DFT results

NbSn$_{2}$ intermetallic in Fddd, (010)-oriented surface, terminated by half a layer of Nb$_{2}$Sn$_{2}$, with Sn beneath | r2SCAN meta-GGA | outward relaxation of surface Nb atoms relative to the slab center: -0.14 Å | outward relaxation of surface Sn atoms relative to the slab center: 0.13 Å
hexagonal ReB2 in P63/mmc, (10-10) surface, ending in ReB2 over ReB2 | r2SCAN meta-GGA | outward relaxation of surface Re atoms relative to the slab center: -0.15 Å | outward relaxation of surface B atoms relative to the slab center: -0.15 Å
scandium oxide Sc$_{4}$O$_{5}$ in I4/m, (001)-oriented surface, Sc$_{4}$O$_{5}$-terminated, with Sc$_{4}$O$_{5}$ beneath | r2SCAN meta-GGA | outward relaxation of surface Sc atoms relative to the slab center: -0.06 Å
MnSb2F12 in P-1, (011) surface, ending in F over F and F | r2SCAN+U+rVV10 | outward relaxation of surface F atoms relative to the slab center: 0.59 Å
marcasite-type RuP2 in Pnnm, (010) surface, ending in P over Ru | r2SCAN meta-GGA | outward relaxation of surface P atoms relative to the slab center: 0.02 Å
monoclinic MnSO$_{3}$·3H$_{2}$O(001) surface, terminated by half a layer of H, with half a layer of H and O beneath | r2SCAN+U+rVV10 | outward relaxation of surface H atoms relative to the slab center: -0.78 Å
tungsten germanide W$_{5}$Ge$_{3}$ in I4/mcm, (110)-oriented surface, terminated by half a layer of Ge, with W$_{2}$Ge beneath | r2SCAN meta-GGA | outward relaxation of surface Ge atoms relative to the slab center: -0.06 Å
Y$_{2}$Ir$_{3}$Al intermetallic in R$\bar{3}$m, (0001)-oriented surface, terminated by half a layer of Al, with Y beneath | r2SCAN meta-GGA | outward relaxation of surface Al atoms relative to the slab center: -0.14 Å
ZrRh4Zn2Ga in P4/mmm, (101) surface, ending in half a plane of Zn over Rh | r2SCAN meta-GGA | outward relaxation of surface Zn atoms relative to the slab center: -0.12 Å
silver chromium hafnium sulfide AgCrHfS$_{4}$ in Imma, (110)-oriented surface, terminated by half a layer of Ag, with S beneath | r2SCAN meta-GGA | outward relaxation of surface Ag atoms relative to the slab center: -1.00 Å
NdOCl in P4/nmm, (103) surface, ending in Cl over NdO | r2SCAN meta-GGA | outward relaxation of surface Cl atoms relative to the slab center: 0.21 Å
CaZnF4 in I41/a, (001) surface, ending in 2 F over CaZn | r2SCAN meta-GGA | outward relaxation of surface F atoms relative to the slab center: -0.06 Å
bismuth magnesium oxide Bi$_{4}$MgO$_{8}$ in P$\bar{1}$, (10$\bar{1}$)-oriented surface, Bi-terminated, with O beneath | r2SCAN meta-GGA | outward relaxation of surface Bi atoms relative to the slab center: -0.14 Å
barium gold scandium telluride BaAuScTe$_{3}$ in P2$_{1}$/m, (001)-oriented surface, Te-terminated, with Te and Sc beneath | r2SCAN+rVV10 | outward relaxation of surface Te atoms relative to the slab center: 0.07 Å
vanadium gallium carbide V$_{6}$Ga$_{2}$C in I4/mmm, (101)-oriented surface, V-terminated, with V$_{2}$Ga beneath | r2SCAN meta-GGA | outward relaxation of surface V atoms relative to the slab center: 0.22 Å
rubidium palladium selenide Rb$_{2}$PdSe$_{2}$ in Immm, (001)-oriented surface, Rb-terminated, with PdSe$_{2}$ beneath | r2SCAN+rVV10 | outward relaxation of surface Rb atoms relative to the slab center: -0.23 Å
Y4CrOS6 in Pmn21, (110) surface, ending in half a plane of Cr over 2 S | r2SCAN meta-GGA | outward relaxation of surface Cr atoms relative to the slab center: -0.09 Å
ordered ZnTe$_{0.5}$Se$_{0.5}$(110) surface in I$\bar{4}$2d, Zn-terminated, with TeSe beneath | r2SCAN+rVV10 | outward relaxation of surface Zn atoms relative to the slab center: -0.56 Å
Pr9Ga4 in I4/m, (110) surface, ending in Pr over Ga | r2SCAN meta-GGA | outward relaxation of surface Pr atoms relative to the slab center: -0.20 Å
Bi-II(110) surface, Bi-terminated, with Bi beneath | r2SCAN+rVV10 | outward relaxation of surface Bi atoms relative to the slab center: -0.01 Å
ErPtAl intermetallic in Pnma, (001)-oriented surface, Er-terminated, with Pt beneath | r2SCAN meta-GGA | outward relaxation of surface Er atoms relative to the slab center: -0.08 Å
potassium manganese sulfide K$_{6}$MnS$_{4}$ in P6$_{3}$mc, (10$\bar{1}$0)-oriented surface, K-terminated, with 2 K beneath | r2SCAN+rVV10 | outward relaxation of surface K atoms relative to the slab center: -0.19 Å
chalcopyrite GaSb$_{0.5}$As$_{0.5}$(101) surface, terminated by half a layer of Ga, with Sb beneath | r2SCAN+rVV10 | outward relaxation of surface Ga atoms relative to the slab center: -1.03 Å
NiAs-type ScTe in P63/mmc, (0001) surface, ending in half a plane of Te over Sc | r2SCAN+rVV10 | outward relaxation of surface Te atoms relative to the slab center: -0.06 Å
wurtzite-stannite Cu$_{2}$HgGeS$_{4}$(010) surface in Pmn2$_{1}$, terminated by 2 S, with 2 Cu beneath | r2SCAN meta-GGA | outward relaxation of surface S atoms relative to the slab center: 0.03 Å
RhF3 in R-3c, (01-12) surface, ending in half a plane of F over F and Rh | r2SCAN meta-GGA | outward relaxation of surface F atoms relative to the slab center: -0.10 Å
epsilon-Bi$_{2}$O$_{3}$(100) surface, Bi-terminated, with O beneath | r2SCAN meta-GGA | outward relaxation of surface Bi atoms relative to the slab center: -0.01 Å
cobalt germanide Co$_{3}$Ge$_{4}$ in C2/m, (20$\bar{1}$)-oriented surface, Ge-terminated, with Ge and Co beneath | r2SCAN meta-GGA | outward relaxation of surface Ge atoms relative to the slab center: -0.32 Å
α-CsHF$_{2}$(100) surface, F-terminated, with CsH beneath | r2SCAN meta-GGA | outward relaxation of surface F atoms relative to the slab center: -0.19 Å
perovskite-type LaRh$_{3}$B(110) surface, terminated by half a layer of Rh, with LaRhB beneath | r2SCAN meta-GGA | outward relaxation of surface Rh atoms relative to the slab center: -0.29 Å
calcium gold zinc silicide CaAuZnSi$_{2}$ in I$\bar{4}$m2, (112)-oriented surface, Si-terminated, with CaAuZn beneath | r2SCAN meta-GGA | outward relaxation of surface Si atoms relative to the slab center: 0.08 Å
Hf1 Si1 Te4(010) surface in Cmc2$_{1}$, Te-terminated, with Te and Te beneath | r2SCAN+rVV10 | outward relaxation of surface Te atoms relative to the slab center: -0.03 Å